Crystal & Symmetry & Method & Calculated fundamental gap including spin–orbit effects [eV] \\
\hline
W$_2$Sc$_4$Ge$_3$C$_3$ & C2/c & r2SCAN & 0.00 \\
Pt$_2$Mg$_3$ & C2/m & r2SCAN & 0.00 \\
PtVSe5 & #63 & HSE06 & 0.00 \\
YbTe$_3$O$_8$ & P-1 & r2SCAN & 0.00 \\
RhRuMnSb & F-43m & r2SCAN & 0.00 \\
IrRhLa$_2$P$_2$O$_2$ & P-4m2 & HSE06 & 0.00 \\
Sr3Cu2Zn2Sb4 & P-3m1 & HSE06 & 0.00 \\
WTi$_4$ & P2$_1$/m & r2SCAN & 0.00 \\
Sr8RhAu2In & P2/m & r2SCAN & 0.00 \\
PtCoTi$_2$ & P4/mmm & r2SCAN & 0.00 \\
ThCr2Si2 & I4/mmm & r2SCAN & 0.00 \\
AuMgSr & P-62m & r2SCAN & 0.00 \\